HfZr3Sb2P2 [P3m1] | DFT-r2SCAN | elastic stiffness coefficient c33 210.1 GPa | elastic stiffness coefficient c44 113.7 GPa | Poisson's ratio (Voigt–Reuss–Hill average) 0.251 | speed of sound (longitudinal, polycrystalline) 5.426 km/s | polycrystalline shear wave velocity 3.127 km/s | elastic-constant Debye temperature TD 374.0 K
MgYPt4Al2 [R-3m], (11-20) surface, 10.7 Å film | BEEF-vdW | E_vac − EF 4.51 eV
La₂Sn₂O₇ pyrochlore | DD-RSH-CAM | calculated largest eigenvalue gap in the neighborhood of the Fermi level 5.751 eV | calculated gap between the highest occupied and lowest unoccupied levels 5.751 eV [lab value: band gap 4.3 eV (pyrochlore)]
RuCuGa2 [P4/mmm], (110) surface, 4.4 Å film | LDA (VWN) | density of electronic states g(E) within roughly 0.2 eV on either side of the Fermi level 0.621 states/eV per atom
PbF₃(0 0 1) [Fm3̄m], film 18.0 angstroms in thickness | mTASK | electron affinity χ 5.06 eV
CsRhSe₂ [P3̄m1] | DFT-PBEsol | K0 58 GPa
Rb₂NiSb₂ [Cmcm] | DFT-r2SCAN | enthalpy of formation -0.43 eV atom⁻¹
Sc2Ga3AlN6 [Cmmm], (010) surface, 19.2 Å film | r2SCAN+rVV10 (remark: doubtful: it includes the strain energy of another functional's geometry) | E_surf 1.17 J/m^2